isotropic Eliashberg theory in PBEsol, with spin-orbit coupling gives Nb$_2$Te$_2$S in P2$_1$/m an isotropic Eliashberg T$_c$ with SOC of 0.6 K.